When H3PO4-induced splitting of TaO(OH)2-OTaO(OH)2 (Ta2O5 model cluster) at its Ta–O bond under aqueous conditions (6 additional explicit water molecules, 1 M etchant, pathway in which the metal first binds the incoming group) is calculated with ωB97M-V/SMD//B3LYP-D4 (remark: this method missed its lab check; includes the metal's uptake of water; the metal may hold too few waters; forms with a further bridge, which can be much lower, were left out), the ΔE(INT3) from separated reactants, intact bond and new non-H2O group on the metal is -169.8 kJ mol⁻¹, the relative electronic energy of TS4 (Ta–O bond breaking, separated reactants set to zero) is -162.4 kJ mol⁻¹ and the ΔEel(separated reactants → product complex) is -193.0 kJ mol⁻¹.

We ran PBEsol on the band of the Si-O stretch of OH bonded to Si (mixed with the bend of OH bonded to Si; motion of the slab's own bonds; one mode per cell) at the reacting site before the step O-Hf(OMe)3* + H2S → O-Hf(OMe)2(SH)* + MeOH (earlier: Hf(OMe)4 monomer binds at O-H and loses OMe as MeOH) on α-cristobalite SiO2(101) with 4.9 single silanols per nm² (1.6 nm² cell) (remark: not checked against measurements) and found that its IR intensity per cell with the field normal to the surface is 3.2 km/mol.

We ran r2SCAN on amorphous GeO2 with one added Rh atom (most stable site in each amorphous cell, cell-averaged) (remark: not checked against measurements; a learned potential made the glass) and found that its transition level ε(3+/2+) measured from the VBM is 0.27 eV, its transition level ε(2+/+) measured from the VBM is 1.43 eV, its transition level ε(+/0) measured from the VBM is 2.46 eV and its transition level ε(0/−) measured from the VBM is 3.44 eV.

We ran PBEsol on r2SCAN geometries on vacancy-mediated rhodium diffusion in Ag (space group No. 225) (substituting for Ag, as a complex with a vacant Ag site) (remark: the same calculation in r2SCAN missed its lab check on differences between solutes) and found that its activation energy of diffusion with equilibrium vacancies is 2.29 eV and its diffusion activation energy at constant vacancy concentration is 1.30 eV.